DFT results

Formula; Symmetry; Theory; Result
Br1 Cl2 O2 Rb7; Imm2, No. 44; r2SCAN+rVV10; "m_h* along a 3.2 m₀; hole mass parallel to the c-axis 3.6 m₀"
In2 Na2 S6 Si1; Cc, No. 9; DFT (r2SCAN); "electron effective mass in a direction tilted 4 degrees from the perpendicular to the ab plane 0.38 m₀; electron effective mass at 4° from the a axis 0.43 m₀; electron mass parallel to the b-axis 0.47 m₀"
C8H11BF4N6O2; P-1, No. 2; r2SCAN+rVV10; electron band mass 7.90 m₀
Rh5 Sb1 Sc2; Pbam, No. 55; DFT (r2SCAN); "electric field gradient V_zz at Sc -0.97 ×10²¹ V/m²; quadrupole asymmetry parameter for scandium 0.31; magnitude of e²qQ/h at the Sc site 5.14 MHz; highest Sc NQR frequency 1.09 MHz; electric field gradient V_zz at Sb -6.43 ×10²¹ V/m²; quadrupole asymmetry parameter for antimony 0.85"